Simulation summary

Au3SbSe4 (P-43m); SCAN; density of states within about 0.2 eV of the Fermi energy 0.646 states/eV per atom
NbW (Cmmm), at 10 GPa; LAK; density of states within about 0.2 eV of the Fermi energy 0.698 states/eV per atom; ⟨v_F⟩ 6.804 10⁵ m/s; unscreened plasma energy averaged over polarisation directions 7.949 eV; bulk resistivity × MFP, directional mean 6.698 10⁻¹⁶ Ω m²
Mo2PSi (Pmn2_1); HSE06 hybrid DFT; density of states within about 0.2 eV of the Fermi energy 0.452 states/eV per atom
AlCu2Sc3 (P4/mmm), fixed Ti3Cu2Al cell; rSCAN; density of states within about 0.2 eV of the Fermi energy 0.832 states/eV per atom
CdRh2Sn3 (Fmmm); r2SCAN meta-GGA; density of states within about 0.2 eV of the Fermi energy 0.534 states/eV per atom
MoNTi (P31m); vdW-DF-C09; density of states within about 0.2 eV of the Fermi energy 0.481 states/eV per atom
InY2 (P6_3/mmc), +2.4% [1-100] uniaxial strain; vdW-DF3-opt2; density of states within about 0.2 eV of the Fermi energy 1.398 states/eV per atom
MoSnTe6W (Cm); r2SCAN meta-GGA; density of states within about 0.2 eV of the Fermi energy 0.324 states/eV per atom
RuSi (Pnma), fixed PtSi cell; DFT-LDA; density of states within about 0.2 eV of the Fermi energy 0.926 states/eV per atom
La3SbTe2 (Immm); HISS+SOC; density of states within about 0.2 eV of the Fermi energy 0.419 states/eV per atom
MoNb2Zn (P4/mmm), -1.5% [110] uniaxial strain; PBEsol+SOC; density of states within about 0.2 eV of the Fermi energy 0.497 states/eV per atom
Ca2AlSi (Amm2); HISS; density of states within about 0.2 eV of the Fermi energy 0.217 states/eV per atom; ⟨v_F⟩ 5.957 10⁵ m/s
Cu4InSc (F-43m); HSE06 hybrid DFT; density of states within about 0.2 eV of the Fermi energy 0.091 states/eV per atom
anti-rutile NTi2, +0.75% [110] uniaxial strain; SCAN; density of states within about 0.2 eV of the Fermi energy 0.463 states/eV per atom
Ga2MgSrZn (I-4m2), -0.75% (110) biaxial strain; r2SCAN meta-GGA; density of states within about 0.2 eV of the Fermi energy 0.384 states/eV per atom; elastic strain energy 0.883 meV atom⁻¹; direction-averaged in-plane stress σ_ip (positive for tension) -0.815 GPa
alpha-Hf, -0.5% (10-10) biaxial strain; HSEsol; density of states within about 0.2 eV of the Fermi energy 0.493 states/eV per atom; ⟨v_F⟩ 5.553 10⁵ m/s; elastic strain energy 0.604 meV atom⁻¹; direction-averaged in-plane stress σ_ip (positive for tension) -0.982 GPa
Zr3FeO (Pm-3m), on the lattice of Zr3TiO; BLYP; density of states within about 0.2 eV of the Fermi energy 1.069 states/eV per atom; spin polarisation near the Fermi level -26.57 %; maximum local spin moment 2.782 Bohr magnetons
Al2TiW2 (P4/mbm); DFT-LDA; density of states within about 0.2 eV of the Fermi energy 0.365 states/eV per atom
CuGeTe (Pmn2_1); r2SCAN meta-GGA; density of states within about 0.2 eV of the Fermi energy 0.447 states/eV per atom; unscreened plasma energy averaged over polarisation directions 4.754 eV; bulk resistivity × MFP, directional mean 14.40 10⁻¹⁶ Ω m²
Ag2CaGa3 (P6/mmm); HSE12+SOC (remark: doubtful: the k-mesh, or the interpolation on it, may be too coarse); density of states within about 0.2 eV of the Fermi energy 0.272 states/eV per atom
Ag2Zn (I4/mmm); LAK; density of states within about 0.2 eV of the Fermi energy 0.271 states/eV per atom; ⟨v_F⟩ 11.90 10⁵ m/s
AlGaNi (F-43m); r2SCAN+rVV10; density of states within about 0.2 eV of the Fermi energy 0.399 states/eV per atom; ⟨v_F⟩ 9.721 10⁵ m/s
AlNb (P2_13), fixed NbSn cell; r2SCAN meta-GGA; density of states within about 0.2 eV of the Fermi energy 0.949 states/eV per atom
Mo6Ti (R-3m); HSE12s; density of states within about 0.2 eV of the Fermi energy 0.418 states/eV per atom